Simulation summary

[PET-OMat-S (machine-learned potential)] rhombohedral Al4Co (No. 166): volume = 14.7 Å³/atom
[PBEsol] tetragonal Hg2NiRh (No. 123): volume = 15.7 Å³/atom
[PBEsol+DMFT] tetragonal AlNiCo2 (No. 123), pressure: 3 GPa: largest lasting moment of a d shell in the paramagnet = 0.799 μB, largest instantaneous moment of a d shell = 1.567 μB, mass enhancement of the quasiparticles = 2.214
[LDA] tetragonal Al2BeTe4 (No. 82): hole mass (harmonic mean over directions) = 0.287 m_e
[r2SCAN] tetragonal Ni2ReTi3 (No. 123), uniaxial strain ε = +1.5% along [100] (remark: without LO-TO splitting): highest zone-center phonon = 316 cm-1
[PBEsol] Ga3Al4Sb7 (R3m): bulk modulus = 53 GPa
[r2SCAN] triclinic NbTa3As4P4 (No. 1): formation energy = -0.64 eV/atom
[PBEsol] tetragonal Al2MgSe4 (No. 111): shear modulus (Hill average) = 19.16 GPa, Young's modulus (Hill average) = 49.72 GPa, elastic constant C11 = 61.18 GPa, elastic constant C12 = 45.63 GPa, elastic constant C13 = 27.30 GPa, elastic constant C33 = 52.64 GPa
[SevenNet-l3i5 (machine-learned potential)] tetragonal In2Sc2Y3N7 (No. 139) (remark: doubtful: the cell is unstable against strain in DFT): bulk modulus = 160 GPa
[r2SCAN] monoclinic Sc2ZnLi2Se4S (No. 8): highest zone-centre vibration of the computed cell = 386.4 cm⁻¹
[PBEsol] cubic AuCs2Br (No. 225): lowest optical phonon at the zone centre (negative if imaginary) = 46.60 cm⁻¹, mean electronic relative permittivity = 4.060, long-wavelength refractive index (mean over directions) = 2.015, birefringence (extraordinary less ordinary index) = 0.000
[PBEsol] TiCr2 (Fd-3m), +1.12% shear strain between [001] and [110]: lowest optical phonon at the zone centre (negative if imaginary) = 234.5 cm⁻¹
[PET-OMAD-S (machine-learned potential)] tetragonal Al4InN5 (No. 82): lowest optical phonon at the zone centre (negative if imaginary) = 189.7 cm⁻¹, mean lattice thermal conductivity at 300 K = 68.76 W/(m K), lattice thermal conductivity across the c axis at 300 K = 72.12 W/(m K), lattice thermal conductivity along the c axis at 300 K = 62.06 W/(m K), mean lattice thermal conductivity at 300 K with a single isotope of each element = 68.97 W/(m K)
[PET-OMat-S (machine-learned potential)] tetragonal In2Ru3W (No. 123): formation energy = 0.05 eV/atom
[HSEsol] rhombohedral Ni2PtSi4 (No. 166): density of states within about 0.2 eV of the Fermi level = 0.207 states/eV per atom, shear modulus (Hill average) = 74.84 GPa, Young's modulus (Hill average) = 199.1 GPa, elastic constant C11 = 277.9 GPa, elastic constant C12 = 193.6 GPa, elastic constant C13 = 98.15 GPa
[PET-MAD-S 1.6 (machine-learned potential)] trigonal BGa3P3Sb (No. 156): shear modulus (Hill average) = 43.79 GPa, Young's modulus (Hill average) = 111.0 GPa, elastic constant C11 = 128.3 GPa, elastic constant C12 = 51.40 GPa, elastic constant C13 = 41.58 GPa, elastic constant C33 = 196.7 GPa